With vdW-DF, we obtain for HgTaO3 (space group Pm-3m) a density of states within about 0.2 eV of the Fermi level of 0.347 states/eV per atom, a shear modulus (Hill average) of 68.06 GPa, a Young's modulus (Hill average) of 182.8 GPa, an elastic constant C11 of 346.5 GPa, an elastic constant C12 of 117.2 GPa and an elastic constant C44 of 47.33 GPa.
Calculations on RuCo (space group R-3m) with BLYP (remark: not the ground state) yield a net magnetic moment of 0.5 μB per atom.